First-principles data

According to r²SCAN, FeCo2Al4 in I4/mmm, #139 (remark: doubtful) has a V/N of 13.0 Å3/atom. At the LDA level, TiRu3 in I4/mmm shows a V/N of 13.6 Å3/atom. According to WC, SrCuPb in P6_3/mmc, #194 has a density of states within about 0.2 eV of the Fermi energy of 0.837 states/eV per atom. According to PET-OMat-S (machine-learned potential), Ni2AgCuIn2 in P-6m2, #187 (remark: without LO-TO splitting) has a highest-frequency Γ mode without LO–TO splitting of 221 cm-1.